1. zinc-blende AlAs, O-H pair (O$_{\mathrm{As}}$–H$_{\mathrm{i}}$), most stable geometry for each charge state: DD-r2SCAN (remark: not checked against measurements) algebraically smallest eigenvalue of P$_{ij}$, the elastic dipole tensor, in the 0 charge state (positive if the crystal expands) -17.4 eV, intermediate eigenvalue of the elastic dipole tensor in charge state 0 (positive for lattice expansion) -14.2 eV, highest principal component of the elastic dipole tensor, P$_{max}$ (charge state 0, positive for expansion of the host) 0.2 eV
2. gaseous CF3CF2CHF2⁺, doublet, cation of: 1,1,1,2,2,3,3-heptafluoropropane: ωB97X-D3(BJ) maximum Hirshfeld spin population on a single F atom 0.10, Hirshfeld ρ$_{s}$(CH group) 0.28, lowest Hirshfeld spin population on one C atom that bears no H 0.04, highest Hirshfeld spin population on one C atom that bears no H 0.27
3. SiOCH model surface of methylated a-SiO$_{2}$ (2.8 Si-CH$_{3}$/nm², 1.4 OH/nm²), reaction pyrrole → NC4H4* + H* (by N-H scission, opening one of the surface's Si-O bonds), 1.45 nm² slab cell, gas phase at 10 Pa: transition-state theory on r2SCAN+rVV10 (remark: this method missed its lab check on sticking probabilities; one patch of a glass that a learned potential made; the slab may have a lower form; with estimated vibrations) log10 of the prefactor of the reaction from the adsorbed state in s⁻¹ at 250 °C 11.7, log10 of the forward rate constant from the adsorbed state (s⁻¹) at 250 °C -7.6
4. MgCl2(10-14), reaction Mg* + Cl* + HCOOH(g) → Mg(HCOO)* + HCl(g) at a top Mg atom (originally bonded to 5 Cl), 1.56 nm² cell: RPBE//r2SCAN+rVV10 (remark: not checked against measurements) ΔE$_{uptake}$ of the ligand 0.14 eV